{"compound": "pristine Pt(111)", "system": "ordered monolayer of the carboxylic acid C12H24O3 (R-COOH → RCOO* + ½ H2, R = 11-hydroxyundecyl), 5 molecules/nm², 1 per cell", "method": "rev-vdW-DF2", "remark": "not checked against measurements", "reaction energy per molecule (from the uncoated surface and the gas, negative if favourable) [eV]": -1.16, "reaction energy per area (from the uncoated surface and the gas, negative if favourable) [eV/nm²]": -5.8, "work function of the uncoated surface [eV]": 5.98}